First-principles data

When Zr5Te4 (space group I4/m) (-0.8% biaxial strain in the (001) plane) is calculated with SevenNet-0 (machine-learned potential), the strain energy is 0.767 meV atom⁻¹ and the mean in-plane normal stress in the tension-positive convention is -0.651 GPa.